Simulation summary

crystal, symmetry, case, functional, remark, result
α-quartz GeO2, P3121, "interstitial S, in the lowest form on its migration path", DFT (PBEsol), a rival form or path lies close; not checked against measurements, relaxation volume in charge state 0 24.2 Å^3
hydroxylated (101) face of α-cristobalite SiO2 with 4.9 OH nm⁻² present as single silanols, -, "band of the Si-O stretch of OH bonded to Si (the higher in wavenumber of 2 such; one mode per cell) at the reacting site after the step O-Ru(EtCp)* + N2H4 → O-Ru(NHNH2)* + EtCpH (earlier: Ru(EtCp)(dmpd) binds at O-H and loses dmpd as Hdmpd; dmpd = 2,4-dimethylpentadienyl), 1.6 nm² cell", rev-vdW-DF2, the product may have lower forms, mean bond length ⟨r⟩ of the stretching bonds 1.619 angstrom